Calculated properties

BaAg2SnSe4 (Ama2)
functional: r2SCAN+rVV10
energy offset between the first and second valence bands: 0.38 eV

BaCr(PO4)2 (P-3)
functional: r2SCAN+U
me*: 2.30 mₑ